DFT results

S impurity at the (112̄1) symmetric tilt boundary with [11̄00] tilt axis in hexagonal close-packed Ru, solute coverage of one atom per 0.84 nm² by PBEsol (remark: the same calculation in r2SCAN missed its lab check) -> segregation energy at the most stable site, relative to a substitutional site in bulk Ru (negative = favorable segregation) -1.41 eV